DFT results

Calculations on the Ni-F complex formed by replacing two Cu atoms with one Ni and one F in copper (No. 225) (108 sites, pair separation 3.00 Å, site-to-site distance 2.53 Å, zero shared host neighbours) with DFT-r2SCAN yield a nearest F–Cu separation of 2.18 Å and a F off-site displacement of 0.46 Å.